DFT results

formula, symmetry, case, functional, remark, result
Cd3ZnTe4, Pmc21, -, r²SCAN, -, atomic volume 33 Å³/atom
Si2GeSn, "Fmm2, No. 42", "B dopant on a Si site, 1 in every 16 substituted", LDA, doubtful, energy of substitution 0.8 eV